Calculated properties

With PBEsol, we obtain for ScAlN$_{2}$ [#160] (biaxially strained by +1.5% in the (10$\bar{1}$0) plane, cell otherwise fixed) (remark: doubtful) an orientationally averaged effective hole mass (harmonic average) of 2.168 m₀.
With vdW-DF, we obtain for MgMnTe$_{2}$ [#31] (remark: not the ground state; doubtful) an average electron effective mass of 2.88 m₀.
With LDA, we obtain for SbTe [Fm-3m] (started as R-3m) a total-energy difference E − E_P$\bar{3}$m1 of 107.4 meV/atom.
With r2SCAN, we obtain for Si$_{6}$Ge$_{3}$CSn$_{2}$ [#8] an a-axis lattice constant of 17.00 Å, a cell length b of 3.897 Å, a c-axis lattice parameter of 7.822 Å, a calculated density of 4.184 g/cm3, a mean nearest-neighbor separation of 2.284 Å and a conventional-cell β of 103.1 degrees.
Calculations on Ni$_{2}$AgSn [#225] with PBE yield an a-axis lattice constant of 6.192 Å, a calculated density of 9.623 g/cm3, a mean nearest-neighbor separation of 2.681 Å, a distance from tin to the closest atom in its first coordination shell of 2.681 Å and a distance from Sn to its farthest first-shell neighbor of 2.681 Å.
With PET-OMat-S (machine-learned potential), we obtain for Fe2Co3Pt [Cmmm] (+0.8% biaxial strain in the (100) plane) a V/N of 12.3 Å³ per atom.
With PBEsol, we obtain for TaRuRhCo [Pmmm] (+1.5% uniaxial strain along [010]) a D(E) averaged from about 0.2 eV below to about 0.2 eV above E$_{F}$ of 0.909 states/eV per atom, a mean magnitude of the group velocity on the Fermi surface of 3.788 10⁵ m/s, an E$_{strain}$ of 2.372 meV/atom and a uniaxial tensile stress (negative in compression) of 3.759 GPa.
Calculations on Mn$_{7}$Co [#47] with vdW-DF-C09 yield a D(E) averaged from about 0.2 eV below to about 0.2 eV above E$_{F}$ of 1.294 states/eV per atom, a spin polarisation of the electronic states near the Fermi level of 12.23 % and a maximum site-projected spin moment of 1.842 Bohr magnetons.
With PET-MAD-S 1.6 (machine-learned potential), we obtain for ScGaAl2N4 [P3m1] (-1.5% biaxial strain in the (0001) plane) a V/N of 11.4 Å³ per atom.
With PBEsol, we obtain for NiIr [#221] (pressure: 1.5 GPa) a D(E) averaged from about 0.2 eV below to about 0.2 eV above E$_{F}$ of 1.142 states/eV per atom and a mean magnitude of the group velocity on the Fermi surface of 4.074 10⁵ m/s.
With PBEsol, we obtain for orthorhombic LuCrO$_{3}$ (pressure: 6 GPa) (remark: not the ground state; without LO-TO splitting) a highest-frequency Γ mode without LO–TO splitting of 675 1/cm.
With PBEsol, we obtain for PtCu$_{6}$ [#166] ((0001) in-plane biaxial strain of -3%) a theoretical band-gap energy of 0.00 eV.
With optB88-vdW, we obtain for MgGe2ZrO5 [P3m1] (-0.75% biaxial strain in the (0001) plane) a theoretical smallest direct gap of 1.101 eV.
Calculations on MoSeS [#187] ((0001) in-plane biaxial strain of -0.75%) with PBE+D3(BJ) yield an orientationally averaged effective hole mass (harmonic average) of 0.945 m₀, an E$_{strain}$ of 1.807 meV/atom and a half-trace of the in-plane stress tensor (compression negative) of -1.933 GPa.
With PBEsol, we obtain for HfNbO6Sn2 [P4/mmm] (remark: without LO-TO splitting) a highest-frequency Γ mode without LO–TO splitting of 706 1/cm.
With optB86b-vdW, we obtain for ZrTi$_{2}$N$_{3}$ [#164] (P3m1-ordered, unlike-pair fraction 17%) (remark: doubtful: it includes the strain energy of another functional's geometry) a formation energy from the elements of -1.93 eV per atom.